DFT results

1. Mo3 S1 Te7 Ti1 in No. 6, substitutional chlorine impurity at the tellurium site (Cl$_{Te}$) (site 1 of 7), 1 of 14 replaced: HSE06 (remark: doubtful: it includes the strain energy of another functional's geometry) substitution energy 0.05 eV
2. C1 N2 O2 Y2 in No. 194, substitutional silicon impurity at the carbon site (Si$_{C}$), 1 of 6 replaced: optB88-vdW (remark: doubtful: it includes the strain energy of another functional's geometry) substitution energy 1.31 eV
3. tetragonal Mg$_2$TiO$_4$, substitutional gold impurity at the magnesium site (Au$_{Mg}$) (4-fold site), 1 of 8 replaced: HSE06 substitution energy 7.76 eV
4. B1 Ba1 Bi1 S4 in No. 2, substitutional indium impurity at the boron site (In$_{B}$), 1 of 6 replaced: mBEEF (remark: doubtful: it includes the strain energy of another functional's geometry) substitution energy 1.33 eV
5. β-MgMoO$_4$ in No. 12, substitutional hafnium impurity at the molybdenum site (Hf$_{Mo}$) (site 1 of 2), 1 of 4 replaced: HSE06 (remark: doubtful: it includes the strain energy of another functional's geometry) substitution energy 1.31 eV
6. CsGaP in Immm, Ge substituting for P, 1 in 10: LDA (remark: doubtful: it includes the strain energy of another functional's geometry) substitution energy 1.20 eV
7. ε-FeSi-type NiSi, substitutional ruthenium impurity at the silicon site (Ru$_{Si}$), 1 of 16 replaced: PBEsol substitution energy -0.94 eV
8. Cr2 Pd1 Te4 in No. 141, substitutional manganese impurity at the chromium site (Mn$_{Cr}$), 1 of 8 replaced: r²SCAN substitution energy -0.25 eV
9. Cu1 S4 Sr1 Ta1 in No. 11, substitutional magnesium impurity at the copper site (Mg$_{Cu}$), 1 of 4 replaced: r2SCAN+D3(BJ)-ATM (remark: doubtful: it relaxed to a cell whose proportions differ from the given one's by over 8%) substitution energy -0.60 eV
10. Al1 Pt2 Sr1 Ti1 in No. 119, substitutional germanium impurity at the aluminum site (Ge$_{Al}$), 1 of 5 replaced: HSE06 substitution energy 0.44 eV
11. full-Heusler MnCo$_2$Ge, substitutional indium impurity at the manganese site (In$_{Mn}$), 1 of 8 replaced: BEEF-vdW (remark: doubtful: it includes the strain energy of another functional's geometry) substitution energy 2.02 eV
12. B2 ScAu, substitutional yttrium impurity at the scandium site (Y$_{Sc}$), 1 of 16 replaced: HSE06 substitution energy 0.06 eV
13. C2 Ge2 Sc3 Zr1 in No. 156, substitutional hafnium impurity at the zirconium site (Hf$_{Zr}$), 1 of 4 replaced: SevenNet-l3i5 (machine-learned potential) substitution energy -0.16 eV
14. 1T-NbS$_2$, substitutional copper impurity at the niobium site (Cu$_{Nb}$), 1 of 9 replaced: r2SCAN+D3(BJ) substitution energy 3.44 eV
15. Nb1 O4 Sr2 in No. 139, substitutional zirconium impurity at the niobium site (Zr$_{Nb}$), 1 of 5 replaced: HSE06 (remark: doubtful: it includes the strain energy of another functional's geometry) substitution energy -2.53 eV
16. S2 Se1 Zn3 in No. 186, substitutional phosphorus impurity at the sulfur site (P$_{S}$) (site 1 of 2), 1 of 16 replaced: PET-MAD-S 1.6 (machine-learned potential) substitution energy 2.10 eV
17. As1 Ge1 P1 Zn1 in No. 24, substitutional silicon impurity at the germanium site (Si$_{Ge}$), 1 of 8 replaced: TM (remark: doubtful: it includes the strain energy of another functional's geometry) substitution energy -0.29 eV
18. ordered AgGaS$_{0.5}$Se$_{1.5}$ in No. 5, substitutional aluminum impurity at the gallium site (Al$_{Ga}$), 1 of 8 replaced: r2SCAN+rVV10 (remark: doubtful: it includes the strain energy of another functional's geometry) substitution energy -0.87 eV
19. F2 Mn1 Sr2 Te2 in No. 115, substitutional bismuth impurity at the manganese site (Bi$_{Mn}$), 1 of 4 replaced: HSE06 substitution energy 2.91 eV
20. L12 Ni$_3$Ge in No. 221, substitutional gallium impurity at the germanium site (Ga$_{Ge}$), 1 of 8 replaced: SOGGA substitution energy 0.14 eV
21. ordered GeS$_{0.5}$Se$_{0.25}$Te$_{0.25}$ in No. 9, substitutional bismuth impurity at the tellurium site (Bi$_{Te}$), 1 of 4 replaced: rVV10 substitution energy 1.16 eV
22. B4 Nb3 in No. 12, substitutional selenium impurity at the boron site (Se$_{B}$) (9-fold site), 1 of 20 replaced: PBEsol substitution energy 4.57 eV
23. Ca1 Ga4 Ir1 in No. 51, substitutional mercury impurity at the gallium site (Hg$_{Ga}$) (next to 2 Ca, 8 Ga and 2 Ir), 1 of 16 replaced: HSE06 substitution energy 0.64 eV
24. ordered Sn$_{0.1875}$Si$_{0.3125}$Ge$_{0.5}$ in No. 82, substitutional boron impurity at the silicon site (B$_{Si}$) (site 2 of 3), 1 of 10 replaced: r²SCAN substitution energy 1.08 eV